First-principles data

Within r²SCAN, an In atom (neighbours O at 2.07, 2.10, 2.11, 2.12 and 2.24 Å; nearest metal Ga at 2.84 Å; 5.09 Å from the defect) at an O vacancy (charge +1; the missing O was bonded to 1 In and 2 Ga; nearest metals In at 1.8 Å, Ga at 1.8 Å, Ga at 2.8 Å, Ga at 3.2 Å and Zn at 3.6 Å) in amorphous InGaZnO4 of low density (4.75 g/cm³) (remark: a learned potential made the glass; this form is never the stable one in HSE06) is found to have a N_s↑ − N_s↓ in the atom's PAW sphere of 0.007 electrons, a p-projected spin density integrated over the atomic PAW sphere of 0.005 electrons and a spin-up minus spin-down d occupation in the atom's PAW sphere of 0.001 electrons.
A Ga atom (neighbours O at 1.89, 1.90 and 1.99 Å; nearest metal Ga at 2.97 Å; 1.96 Å from the defect) with the most spin in its sphere at an O vacancy holding one H (charge 0; as H on metal; the missing O was bonded to 2 Ga and 1 Zn; nearest metals Ga at 1.9 Å, Ga at 2.0 Å, Zn at 2.3 Å, Ga at 3.2 Å and Ga at 3.3 Å) in a-GaZnO (Ga:Zn = 5:1) was studied in r²SCAN (remark: a learned potential made the glass; it may ionize in a larger cell; this form is never the stable one in HSE06), where its N_s↑ − N_s↓ in the atom's PAW sphere equals 0.241 electrons, its p-projected spin density integrated over the atomic PAW sphere equals 0.142 electrons and its spin-up minus spin-down d occupation in the atom's PAW sphere equals -0.005 electrons.
Within LAK on r²SCAN geometries, a Ga atom (neighbours O at 1.87, 1.92 and 1.94 Å; nearest metal Ga at 2.88 Å; 1.91 Å from the defect) with the most spin in its sphere at an O vacancy (charge +1; the missing O was bonded to 2 Ga; nearest metals Ga at 1.7 Å, Ga at 1.9 Å, Ga at 3.0 Å, Ga at 3.5 Å and Ga at 3.6 Å) in amorphous Ga2O3 (remark: a learned potential made the glass; this form is never the stable one in HSE06) is found to have a N_s↑ − N_s↓ in the atom's PAW sphere of 0.152 electrons, a p-projected spin density integrated over the atomic PAW sphere of 0.114 electrons and a spin-up minus spin-down d occupation in the atom's PAW sphere of -0.001 electrons.
Within r²SCAN, an In atom (neighbours O at 2.05, 2.05 and 2.14 Å; nearest metal Zn at 3.34 Å; 1.96 Å from the defect) with the most spin in its sphere at an O vacancy holding one H (charge 0; as H on metal; the missing O was bonded to 2 In and 2 Zn; nearest metals In at 2.0 Å, Zn at 2.0 Å, In at 2.2 Å, Zn at 2.7 Å and Ga at 3.6 Å) in amorphous In-Ga-Zn oxide (In:Ga:Zn = 5:1:6) (remark: a learned potential made the glass; this form is never the stable one in HSE06) is found to have a N_s↑ − N_s↓ in the atom's PAW sphere of 0.149 electrons, a p-projected spin density integrated over the atomic PAW sphere of 0.117 electrons and a spin-up minus spin-down d occupation in the atom's PAW sphere of -0.004 electrons.